Computed values

## CdN3 (P21/c), at 8 GPa
HSE06+D3 results
computed band gap: 1.02 eV

## Ta₅Au₃ (P4/mmm, No. 123)
r²SCAN results
remark: without LO-TO splitting
highest zone-center phonon: 185 cm⁻¹

## PtAu₂AgIn₂ (R3m, No. 160), at 3 GPa
SevenNet-0 (machine-learned potential) results
volume: 21.4 Å³ per atom

## GeP (Cmc21)
SevenNet-0+D3(BJ) (machine-learned potential) results
remark: doubtful: it relaxed to a cell whose proportions differ from the given one's by over 8%
formation energy: -0.01 eV per atom
expt.: GeP (C2/m): formation enthalpy -21 kJ/mol (298.15 K)

## NbV₂Ge₆ (C222, No. 21), -1.5% biaxial strain in the (010) plane
PBEsol results
density of states within about 0.2 eV of the Fermi level: 0.543 states/eV per atom
energy relative to the unstrained cell: 8.225 meV/atom
mean in-plane stress, positive in tension: -5.964 GPa

## SrCa₂Pd₉ (R-3m, No. 166)
PBEsol results
formation energy: -0.53 eV per atom

## ordered HfIn₀.₈Al₀.₂ (P4/mmm, No. 123)
HSE06 results
formation energy: -0.26 eV per atom

## SnZnSSe (P3m1, No. 156), +1% biaxial strain in the (0001) plane
HSE06 results
computed smallest direct gap: 1.538 eV
hole mass (harmonic mean over directions): 0.402 m_e

## Ta7Co (I4/mmm)
PET-OMat-S (machine-learned potential) results
shear modulus (Hill average): 51.67 GPa
Young's modulus (Hill average): 142.1 GPa
elastic constant C11: 258.4 GPa
elastic constant C12: 159.2 GPa
elastic constant C13: 152.8 GPa
elastic constant C33: 253.6 GPa

## Al4GaNP4 (Imm2), -2% uniaxial strain along [001]
LDA results
hole mass (harmonic mean over directions): 0.448 m_e

## TiCu₂ (Cmcm, No. 63), +1.5% uniaxial strain along [001]
EAM (force field) results
remark: doubtful: it relaxed to a cell whose proportions differ from the given one's by over 8%
energy relative to the unstrained cell: 1.059 meV/atom
uniaxial stress, positive in tension: 1.696 GPa

## Nb3Au2 (I4/mmm), +1.5% uniaxial strain along [001]
OFR2 results
density of states within about 0.2 eV of the Fermi level: 0.697 states/eV per atom
energy relative to the unstrained cell: 2.249 meV/atom
uniaxial stress, positive in tension: 2.745 GPa

## C₆Br₄O₆Ru₂ (C2/m, No. 12), +1.2% shear strain between [100] and [010]
PET-OMat-S+D3(BJ) (machine-learned potential) results
energy relative to the unstrained cell: 0.023 meV/atom
shear stress: 0.049 GPa

## MnP-type VS, +1.6% uniaxial strain along [100]
r²SCAN results
computed band gap: 0.00 eV

## KNbI₅Cl (P1, No. 1)
GW (G0W0@r2SCAN) results
computed smallest direct gap: 1.743 eV

## Fe₅Pt₄Ni (P4/mmm, No. 123)
PBEsol results
density of states within about 0.2 eV of the Fermi level: 0.689 states/eV per atom
spin polarisation near the Fermi level: -40.51 %
shear modulus (Hill average): 109.9 GPa
Young's modulus (Hill average): 284.1 GPa
elastic constant C11: 452.1 GPa
elastic constant C12: 86.18 GPa

## Y3InN2 (P63/mmc), at 12 GPa
TM results
density of states within about 0.4 eV of the Fermi level: 0.380 states/eV per atom

## La₄PtSe₃ (Cmmm, No. 65)
v2-sregTM results
density of states within about 0.2 eV of the Fermi level: 0.685 states/eV per atom

## C₄H₁₀N₂O₄ (Pccn, No. 56)
rVV10 results
computed band gap: 4.93 eV

## ilmenite-type ZnTiO3 (R-3)
PBEsol+DMFT results
computed band gap: 4.11 eV
expt.: band gap 3.1 eV

## IrIn₆O₁₂ (R-3, No. 148), +0.5% uniaxial strain along [0001]
r²SCAN results
volume: 12.4 Å³ per atom

## KCaClBr₂ (Cmcm, No. 63)
HSE06 results
computed smallest direct gap: 6.046 eV

## C₆H₁₀Cl₄N₄Sn (P-1, No. 2), at 1.5 GPa
HSE06+D3 results
computed smallest direct gap: 2.430 eV

## AcCuTeO6 (P312)
rSCAN results
remark: doubtful: it includes the strain energy of another functional's geometry
formation energy: -1.88 eV per atom